DFT results

Ag9Li (Pmmm, no. 47)
functional: r2SCAN meta-GGA
volume: 17 Å³/atom